DFT results

PET-MAD-S 1.6 (machine-learned potential) run on AlCu (P-1), Ge substituting for Al (next to 5 Al and 6 Cu), 1 in 15 finished: ΔE_sub = 0.73 eV
SevenNet-l3i5 (machine-learned potential) run on titanium orthosilicate (C2), B substitutional on Si, 1 in 6 finished: ΔE_sub = 3.26 eV
PET-OMat-S (machine-learned potential) run on MgHgSe2 (R3m), Br substituting for Se (next to 1 Hg and 3 Mg), 1 in 14 finished: ΔE_sub = -0.20 eV
PET-OMAD-S (machine-learned potential) run on ordered In0.8Al0.2P0.6Sb0.4 (Cm), Sn substitutional on Sb (next to 3 Al and 1 In), 1 in 6 finished: ΔE_sub = 1.08 eV
DFT (LDA) run on CuAl3 (P-3m1), Cd substitutional on Al (next to 9 Al and 3 Cu), 1 in 27 (remark: doubtful: it includes the strain energy of another functional's geometry) finished: ΔE_sub = 0.60 eV
PET-MAD-S 1.6 (machine-learned potential) run on ZrSiC2 (P63mc), Bi substituting for Zr, 1 in 8 finished: ΔE_sub = 4.48 eV
MACE-MPA-0+D3(BJ) (machine-learned potential) run on CdMnTe2 (Cm), P substitutional on Te (next to 1 Cd and 3 Mn), 1 in 16 finished: ΔE_sub = 0.55 eV
PET-OMat-S (machine-learned potential) run on Pd6GeSi2 (P3), Al substitutional on Si (site 1 of 2), 1 in 6 finished: ΔE_sub = -0.41 eV
DFT-PBE run on AlB2P2As (Imm2), Sn substituting for Al, 1 in 5 (remark: doubtful: it includes the strain energy of another functional's geometry) finished: ΔE_sub = 2.31 eV
SevenNet-0 (machine-learned potential) run on Ca6Pb2NSe (Fm-3m), P substitutional on Se, 1 in 4 finished: ΔE_sub = 1.14 eV
PET-OMat-S (machine-learned potential) run on ordered W0.5Mo0.5Te2 (P-6m2), In substitutional on W, 1 in 4 (remark: doubtful: it includes the strain energy of another functional's geometry) finished: ΔE_sub = 2.01 eV
PET-OMat-S+D3(BJ) (machine-learned potential) run on Ba2Ge (Pnma), Al substituting for Ge, 1 in 8 finished: ΔE_sub = 1.59 eV
TPSS run on ordered HfS1.5Se0.5 (P3m1), In substitutional on Hf (next to 6 S), 1 in 8 (remark: doubtful: it includes the strain energy of another functional's geometry) finished: ΔE_sub = 4.57 eV
DFT-PBEsol run on MnB2MoO6 (R-3), Ta substitutional on Mo, 1 in 4 finished: ΔE_sub = -3.13 eV
DFT-PBEsol run on KRbWCl6 (F-43m), vanadium substitutional on W, 1 in 4 finished: ΔE_sub = -2.58 eV
DFT (r2SCAN) run on ordered Ge0.875Si0.125 (R3m), P substitutional on Ge (site 3 of 7), 1 in 28 (remark: doubtful) finished: ΔE_sub = 0.55 eV